First-principles data

HCOOH adsorbed on a Ru(10-15) slab already carrying 1.2 chd per nm² (1.69 nm² cell, chd: 1,3-cyclohexadiene) was studied in rev-vdW-DF2 (remark: this method missed its lab check on clean surfaces; an adsorbed state may be short-lived; the clean surface's cell may differ in width), where its change in adsorption energy relative to the clean surface (positive = weaker binding) equals 0.18 eV.
Within r2SCAN+rVV10//rev-vdW-DF2, MoCp(CO)2(NO) adsorbed on Mo(321) precovered with 6.6 CO per nm² (1.67 nm² cell) (remark: the same calculation in rev-vdW-DF2 missed its lab check on clean surfaces; it may split as it lands) is found to have a change in adsorption energy relative to the clean surface (positive = weaker binding) of 1.56 eV.